With DFT (r2SCAN), we obtain for oxygen interstitial (O_i) in amorphous In-Zn oxide with In:Zn = 5:1 (where, in charge state 0, a peroxide bond joins an O lying 2.26 and 2.33 Å from two In atoms to an O lying 2.06 Å from Zn and 2.29 and 2.36 Å from two In atoms) (remark: a learned potential made the glass; not checked against measurements, and a related check on crystals missed; the RPA puts such levels lower in energy; one site in one model; includes a lasting rearrangement of the glass) a (0/−2) level's depth below the conduction band minimum of 0.37 eV.
With RPBE on rescaled r2SCAN geometries, we obtain for a free-standing 1.06 nm thick (01-12) film of Pt2Al3 [P-3m1] (15 atomic layers) an electronic density of states at the Fermi energy, N(EF) of 0.294 states/(eV atom).
Calculations on the (Ga(In)–Mg(In)) defect complex in bixbyite indium(III) oxide (charge 0, spin 1/2, on the In site with 6 O at a mean 2.18 Å and the In site with 6 O at a mean 2.19 Å, about C1 symmetry, nucleus: Mg with 6 O at 2.09 to 2.19 Å, part of the defect, 2.15 Å from the atom with the most spin) with hybrid DFT (HSE06) (remark: a lower, rearranged state exists) yield a ²⁵Mg nuclear quadrupole coupling constant of -4.42 MHz, an asymmetry of the EFG tensor of 0.67, a spin-up minus spin-down electron count in the atom's Voronoi cell of -0.007 electrons, a Ns↑ − Ns↓ in the atom's PAW sphere of -0.002 electrons and a p-orbital spin population in the atom's PAW sphere of -0.001 electrons.
Calculations on an O atom (bonded to 3 In and 1 Ga at 1.93 to 2.29 Å) in amorphous In-Ga oxide (In:Ga = 3:1) (defect-free, quenched sample 5) with HSE06 on r2SCAN geometries (remark: such values missed their lab check; a learned potential made the glass) yield a ¹⁷O quadrupolar coupling constant C_Q of 1.80 MHz.